Computed values

rev-vdW-DF2 predicts that the reaction Ni(Me-amd)* → Ni* + Me-amd* on Al/Ni-terminated NiAl(110) precovered with 5.3 Al(CH3) per nm² (0.94 nm² cell, Me-amd: N,N'-dimethylacetamidinate) (remark: the saddle has no imaginary mode on a rigid slab) has a Ni-N distance in the transition state (breaking bond) of 2.12 Å, a net Bader charge on the adsorbate in the transition state of -1.93 e and a zero-point correction to the forward barrier of 0.01 eV.